{"formula": "ZnNiErSi₂ (061)", "sg": "#65", "case": "spin-paired calculation", "xc": "r²SCAN", "workfunction [eV]": 4.0}
{"formula": "Rb3KLi2Y2(O2)F10", "sg": "C2/c", "xc": "r2SCAN+rVV10", "E_f [eV/atom]": -3.3}
{"formula": "Cu₂Mg", "sg": "#227", "xc": "GGA-PBEsol", "net magnetization [μB/atom]": 0.0}
{"formula": "ZrSnO4", "sg": "Pmn21", "xc": "r²SCAN", "volume per atom [Å3/atom]": 12}
{"formula": "Pd5Cd2In2", "sg": "I4/mmm", "case": "(112) surface", "xc": "r²SCAN", "surface energy [J m-2]": 1.1}
{"formula": "NbAgCs₂Te₄", "sg": "#70", "xc": "r2SCAN+rVV10", "shear modulus of elasticity [GPa]": 5, "Young's modulus of elasticity [GPa]": 14}
{"formula": "K₄Sr₃BiC₄O₁₂SF₃", "sg": "#25", "xc": "rev-vdW-DF2", "E_f [eV/atom]": -2.2}
{"formula": "Y₃NaSe₄", "sg": "#221", "xc": "Meep, on r2SCAN", "wire-grid extinction ratio (ER) at λ = 248 nm [dB]": 41.1, "transmission of the wire grid at 248 nm [%]": 43}